Simulation summary

compound, symmetry, case, theory, remark, result
gallium nitride GaN, -, "As_N–V_N, charge -1", r2SCAN, "such values missed their lab check, which had only other elements", "initial-state Ga 2p core-level binding energy shift relative to the pristine crystal for an atom 1.4 Å from the defect center -0.35 eV; initial-state Ga 2p core-level binding-energy shift relative to the perfect crystal, averaged over 2 atoms 2.3 Å from the defect center -0.41 eV; initial-state Ga 2p core-level binding energy shift relative to the pristine crystal for an atom 2.5 Å from the defect center -0.30 eV; initial-state Ga 2p core-level binding energy shift relative to the pristine crystal for an atom 3.2 Å from the defect center -0.34 eV; initial-state Ga 2p core-level binding-energy shift relative to the perfect crystal, averaged over 2 atoms 3.4 Å from the defect center -0.17 eV"
monoclinic indium gallium zinc oxide InGaZnO4, P2/m, "Sn_Ga center, Ga and Zn ordered in rows, charge +1", r2SCAN, "such values missed their lab check, which had only other elements", "initial-state Ga 2p core-level binding energy shift relative to the pristine crystal for an atom 3.2 Å from the defect center 0.54 eV; initial-state Zn 2p core-level binding-energy shift relative to the perfect crystal, averaged over 2 atoms 3.2 Å from the defect center 0.53 eV; initial-state Ga 2p core-level binding-energy shift relative to the perfect crystal, averaged over 2 atoms 3.4 Å from the defect center 0.38 eV; initial-state Zn 2p core-level binding-energy shift relative to the perfect crystal, averaged over 4 atoms 3.4 Å from the defect center 0.37 eV; initial-state In 3d core-level binding energy shift relative to the pristine crystal for an atom 3.7 Å from the defect center 0.33 eV"
beta-Ga2O3, -, "N_O–N_O, charge +2, on the O site with 3 Ga at 1.84 to 1.94 Å", r2SCAN, "such values missed their lab check, which had only other elements", "initial-state Ga 2p core-level binding-energy shift relative to the perfect crystal, averaged over 2 atoms 2.3 Å from the defect center 0.97 eV; initial-state Ga 2p core-level binding-energy shift relative to the perfect crystal, averaged over 2 atoms 2.5 Å from the defect center 0.92 eV; initial-state Ga 2p core-level binding-energy shift relative to the perfect crystal, averaged over 2 atoms 3.1 Å from the defect center 0.62 eV; initial-state Ga 2p core-level binding-energy shift relative to the perfect crystal, averaged over 2 atoms 3.5 Å from the defect center 1.13 eV"
gallium arsenide GaAs, -, "C_As–V_As, charge +2", r2SCAN, "such values missed their lab check, which had only other elements; one k-point can split like atoms by about 0.3 eV", "initial-state Ga 2p core-level binding energy shift relative to the pristine crystal for an atom 1.6 Å from the defect center 0.81 eV; initial-state Ga 2p core-level binding-energy shift relative to the perfect crystal, averaged over 2 atoms 2.9 Å from the defect center 0.37 eV; initial-state Ga 2p core-level binding-energy shift relative to the perfect crystal, averaged over 2 atoms 3.6 Å from the defect center 1.04 eV; initial-state Ga 2p core-level binding energy shift relative to the pristine crystal for an atom 4.0 Å from the defect center 0.24 eV; initial-state Ga 2p core-level binding energy shift relative to the pristine crystal for an atom 4.8 Å from the defect center 1.07 eV"
CuAu-I ordered InGaAs2, P-4m2, "vacancy of As next to a vacancy of Ga, In and Ga in alternate (001) planes (the real alloy is mostly random), charge 0", r2SCAN, "such values missed their lab check, which had only other elements; one k-point can split like atoms by about 0.3 eV", initial-state Ga 2p core-level binding energy shift relative to the pristine crystal for an atom 5.2 Å from the defect center -0.37 eV